Simulation summary

According to SCAN, cubic Cu2ScY in Fm-3m, no. 225 has a volume of 18.8 Å³/atom.